monoclinic ordered AgInSe0.5S1.5 [C2, No. 5], holes by HSE06 + SOC => Seebeck coefficient at 900 K and a carrier concentration of 1e+18 cm⁻³ 710 μV/K, Seebeck coefficient at 900 K and a carrier concentration of 1e+19 cm⁻³ 513 μV/K, Seebeck coefficient at 900 K and a carrier concentration of 1e+20 cm⁻³ 321 μV/K, Seebeck coefficient at 900 K and a carrier concentration of 1e+21 cm⁻³ 156 μV/K
wolframite-type GaTaO4 [P2/c, No. 13], electrons by HSE06 + SOC => Seebeck coefficient at 900 K and a carrier concentration of 1e+18 cm⁻³ -735 μV/K, Seebeck coefficient at 900 K and a carrier concentration of 1e+19 cm⁻³ -537 μV/K, Seebeck coefficient at 900 K and a carrier concentration of 1e+20 cm⁻³ -342 μV/K, Seebeck coefficient at 900 K and a carrier concentration of 1e+21 cm⁻³ -166 μV/K
monoclinic Ca4Al2Si2O11 [C2, No. 5], electrons by HSE06 + SOC => Seebeck coefficient at 900 K and a carrier concentration of 1e+18 cm⁻³ -544 μV/K, Seebeck coefficient at 900 K and a carrier concentration of 1e+19 cm⁻³ -348 μV/K, Seebeck coefficient at 900 K and a carrier concentration of 1e+20 cm⁻³ -167 μV/K
minyulite (KAl2(PO4)2F·4H2O), electrons by r²SCAN + SOC => Seebeck coefficient at 900 K and a carrier concentration of 1e+18 cm⁻³ -561 μV/K, Seebeck coefficient at 900 K and a carrier concentration of 1e+19 cm⁻³ -364 μV/K, Seebeck coefficient at 900 K and a carrier concentration of 1e+20 cm⁻³ -178 μV/K
tetragonal BaZnAsF [P4/nmm, No. 129], holes by r²SCAN + SOC (remark: The undoped crystal's own electrons and holes change the coefficient by 10 μV/K or more up to 10¹⁸ per cm³ at 600 K and up to 10¹⁹ at 900 K, and the second set's often at heavier doping and lower temperature too. Those values, of which some even have their sign reversed, hang on the gap, and on giving electrons and holes the same relaxation time. r2SCAN usually makes a gap too narrow. HSE06 gives these bands a gap of 0.91 eV) => Seebeck coefficient at 900 K and a carrier concentration of 1e+18 cm⁻³ -98 μV/K, Seebeck coefficient at 900 K and a carrier concentration of 1e+19 cm⁻³ 270 μV/K, Seebeck coefficient at 900 K and a carrier concentration of 1e+20 cm⁻³ 273 μV/K, Seebeck coefficient at 900 K and a carrier concentration of 1e+21 cm⁻³ 104 μV/K
monoclinic YS2 [C2/m, No. 12], holes by HSE06 + SOC => Seebeck coefficient at 900 K and a carrier concentration of 1e+18 cm⁻³ 762 μV/K, Seebeck coefficient at 900 K and a carrier concentration of 1e+19 cm⁻³ 564 μV/K, Seebeck coefficient at 900 K and a carrier concentration of 1e+20 cm⁻³ 368 μV/K, Seebeck coefficient at 900 K and a carrier concentration of 1e+21 cm⁻³ 186 μV/K
monoclinic Sr3MoO6 [P2_1/c, No. 14], electrons by r²SCAN + SOC => Seebeck coefficient at 900 K and a carrier concentration of 1e+18 cm⁻³ -754 μV/K, Seebeck coefficient at 900 K and a carrier concentration of 1e+19 cm⁻³ -556 μV/K, Seebeck coefficient at 900 K and a carrier concentration of 1e+20 cm⁻³ -359 μV/K, Seebeck coefficient at 900 K and a carrier concentration of 1e+21 cm⁻³ -172 μV/K
orthorhombic SeO2 [P2_12_12_1, No. 19], holes by r²SCAN + SOC (remark: The holes are so heavy that they may hop rather than move in bands, which the calculation assumes) => Seebeck coefficient at 900 K and a carrier concentration of 1e+18 cm⁻³ 885 μV/K, Seebeck coefficient at 900 K and a carrier concentration of 1e+19 cm⁻³ 686 μV/K, Seebeck coefficient at 900 K and a carrier concentration of 1e+20 cm⁻³ 488 μV/K, Seebeck coefficient at 900 K and a carrier concentration of 1e+21 cm⁻³ 287 μV/K